Computed values

Ru [#194], Ge solute–vacancy exchange jump into a neighboring Ru site, 2.64 Å jump with fractional vector 0.33, 0.67, 0.5 by r²SCAN (remark: not checked against measurements) → migration barrier 0.57 eV
Ir [Fm-3m], jump of one solute Ga atom into a neighboring Ir vacancy, 2.72 Å jump with fractional vector 0, 0.5, 0.5 by RPBE (remark: not checked against measurements) → migration barrier 0.33 eV
W [#229], Ti solute–vacancy exchange jump into a neighboring W site, 2.74 Å jump with fractional vector 0.5, 0.5, 0.5 by r²SCAN (remark: not checked against measurements) → migration barrier 1.39 eV
Re2Al [I4/mmm], jump of one host Re atom into a neighboring Re vacancy, 3.24 Å jump with fractional vector 0, 0, 0.34 by GGA-PBEsol (remark: not checked against measurements) → migration barrier 6.22 eV
Au [Fm-3m], jump of one solute Si atom into a neighboring Au vacancy, 2.92 Å jump with fractional vector 0, 0.5, 0.5 by RPBE (remark: not checked against measurements; another atom leaves its site on the way) → migration barrier 0.11 eV
Si2Ti [#63], exchange of a host Ti atom with a neighboring Ti vacancy, 3.53 Å jump with fractional vector 1, 0, 0 by r²SCAN (remark: not checked against measurements) → migration barrier 5.55 eV
Cu [Fm-3m], jump of one solute Ge atom into a neighboring Cu vacancy, 2.53 Å jump with fractional vector 0, 0.5, 0.5 by GGA-PBEsol (remark: not checked against measurements) → migration barrier 0.53 eV
HfSi2 [Cmcm], jump of one host Si atom into a neighboring Si vacancy, 3.4 Å jump with fractional vector 0, -0.2, -0.5, from the 4c Si site whose nearest neighbor is Si at 2.58 Å to the 4c Si site whose nearest neighbor is Si at 2.39 Å by RPBE (remark: not checked against measurements) → migration barrier 1.71 eV, backward hop barrier 1.08 eV
Si3Ti5 [#193], exchange of a host Ti atom with a neighboring Ti vacancy, 3.12 Å jump with fractional vector -0.08, 0.33, 0.25, from the 4d Ti site to the 6g Ti site by GGA-PBEsol (remark: not checked against measurements) → migration barrier 2.29 eV, backward hop barrier 3.03 eV
Mo [#229], Si solute–vacancy exchange jump into a neighboring Mo site, 2.73 Å jump with fractional vector 0.5, 0.5, 0.5 by RPBE (remark: not checked against measurements) → migration barrier 0.39 eV
Al3Nb [#139], exchange of a host Nb atom with a neighboring Nb vacancy, 3.83 Å jump with fractional vector -1, 0, 0, D022 structure by RPBE (remark: not checked against measurements; another atom leaves its site on the way) → migration barrier 6.90 eV
Al6Re [#63], exchange of a host Al atom with a neighboring Al vacancy, 2.74 Å jump with fractional vector -0.36, 0, 0, from the 8g Al site to an equivalent one by RPBE (remark: not checked against measurements) → migration barrier 0.54 eV
Ta [#229], Cu solute–vacancy exchange jump into a neighboring Ta site, 2.86 Å jump with fractional vector 0.5, 0.5, 0.5 by r²SCAN (remark: not checked against measurements) → migration barrier 0.78 eV
CuAl [C2/m], jump of one host Al atom into a neighboring Al vacancy, 2.87 Å jump with fractional vector 0.16, -0.5, -0.04, from the 2d Al site to the 4i Al site whose nearest neighbor is Cu at 2.43 Å, cell with β = 125° by r²SCAN (remark: not checked against measurements) → migration barrier 0.34 eV, backward hop barrier 0.76 eV
Al [#225], Cu solute–vacancy exchange jump into a neighboring Al site, 2.83 Å jump with fractional vector 0, 0.5, 0.5 by r²SCAN (remark: not checked against measurements) → migration barrier 0.61 eV
RuSi [#221], exchange of a host Ru atom with a neighboring Ru vacancy, 2.91 Å jump with fractional vector 1, 0, 0 by RPBE (remark: not checked against measurements) → migration barrier 3.62 eV